Calculations on a Zn atom (neighbours O at 1.93, 1.99, 2.02 and 2.03 Å; nearest metal Zn at 3.03 Å; 2.16 Å from the defect) at an O vacancy (charge +2; the missing O was bonded to 2 Ga and 2 Zn; nearest metals Ga at 2.1 Å, Zn at 2.2 Å, Zn at 2.3 Å, Ga at 2.3 Å and In at 3.4 Å) in a-InGaZnO<sub>4</sub> cooled at a rate of 3 × 10¹² K/s with HSE06 ΔSCF on r²SCAN geometries (remark: not checked against measurements; a learned potential made the glass; without the cell's charged background, about 0.2 eV higher per unit of positive charge) yield a core-level Zn 2p binding-energy shift (relative to its element's mean in the defect-free film) of 0.30 eV.